HSE06 run on Fe-for-In substitution with H introduced near the bixbyite In₂O₃(001)/amorphous Al₂O₃ heterointerface, depth into In₂O₃ (bixbyite) from interface 1: 3.7 Å (remark: one site in one model; not checked against measurements) finished: binding energy (positive if bound) relative to interstitial H 7.3 Å into the bixbyite In2O3 (Fermi level at the VBM of bixbyite In2O3) = -0.47 eV, binding energy (positive if bound) relative to interstitial H 7.3 Å into the bixbyite In2O3 (Fermi level at mid-gap of bixbyite In2O3) = 0.06 eV, binding energy (positive if bound) relative to interstitial H 7.3 Å into the bixbyite In2O3 (Fermi level at the CBM of bixbyite In2O3) = 0.06 eV